When Pd on C's site in C in Fd-3m (charge +1, spin 1/2, about C3v symmetry, nucleus: C with 4 C at 1.49 to 1.56 Å and 1 Pd at 2.51 Å, 1.49 Å from the atom with the most spin, mean of 3 alike) is calculated with PBEsol on HSE06 geometries, the isotropic ¹³C hyperfine coupling constant is -13.3 MHz, the ¹³C anisotropic hyperfine parameter b (A∥ = a + 2b) is 1.08 MHz and the spin density integrated over the atom's Voronoi cell is 0.007 electrons.

We ran DD-PBE0 on HSE06 geometries on arsenic incorporated on the silicon sublattice adjacent to a silicon-on-carbon antisite in 4H-SiC (4H polytype, charge 0, spin 1/2, on the hexagonal site of C and the quasi-cubic site of Si, about Cs symmetry, nucleus: C with 4 Si at 1.87 to 1.90 Å, 3.38 Å from the atom with the most spin) (remark: this charge is never the stable one) and found that its isotropic ¹³C hyperfine coupling constant is 31.3 MHz, its ¹³C anisotropic hyperfine parameter b (A∥ = a + 2b) is 0.42 MHz and its spin density integrated over the atom's Voronoi cell is 0.008 electrons.